Computed values

Ag32 Ir1 N15 O16 S8 (space group P1) by r2SCANh -> net magnetic moment 0.0 μB per atom
O6 Sb2 Sr3 (space group R3̄) by DFT-r2SCAN -> net magnetic moment 0.0 μB per atom
Ge1 Ni2 Sb1 (space group Pmma) by DFT-r2SCAN -> net magnetic moment 0.0 μB per atom
Ba1 Ga2 S1 Se3 (space group Ama2) by DFT-r2SCAN -> net magnetic moment 0.0 μB per atom
Ni2RhP2 (space group Cmcm) by DFT-r2SCAN -> net magnetic moment 0.0 μB per atom
Mn1 Pd2 (space group Pnma) by DFT-r2SCAN -> net magnetic moment 0.0 μB per atom
Li4 Mg2 Si1 Te2 (space group P3̄m1) by DFT-r2SCAN -> net magnetic moment 0.0 μB per atom
B1 Be1 Ni3 (space group Im3̄) by DFT-r2SCAN -> net magnetic moment 0.0 μB per atom